Nb7Ru in Im-3m by PBE => formation energy per atom -0.11 eV atom⁻¹
AlSbO4 in No. 113 by r2SCAN+D4 => calculated density 5.80 g/cm^3, formation energy ΔEcp relative to the most competing phases -106 meV/atom
Bi2PbPt3Cs in No. 166 by r2SCAN (remark: the magnetic order is undecided) => largest atom-resolved magnetic moment 0.08 μ_B, saturation magnetisation μ_0M_s 0.03 T, abs(P(EF)) 39 %, ferromagnetic stabilization energy relative to the lowest competing magnetic order 2.4 meV per magnetic atom
SnAlLi6 in No. 123 by r2SCAN => volume 17.4 A^3/atom
SrCl2O4 in No. 38 by r2SCAN => ε_inf 2.82, minimum optical phonon frequency at q = 0 -218 1/cm, highest Γ-point phonon frequency including LO–TO splitting 898 1/cm
TlI3 in No. 12 by an optimally tuned hybrid (PBE-based) => short-range HFX fraction αSR (tuned) 37.4 %, spatial spread of the Wannier orbital on which the hybrid functional is tuned 2.59 Å²
Cd2SiO4 in Fddd by r2SCAN => volume 12.5 A^3/atom
Sb2O3 in No. 227 by r2SCAN, averaged at 300 K => average effective mass of holes 4.38 m_e